First-principles data

[r2SCAN] Lu2Co2I in P-6m2, hexagonal, face: (0 0 1): share of the equilibrium shape on its main form of face = 62 %, elongation of the equilibrium shape = 1, share of the equilibrium shape on {0001} = 62 %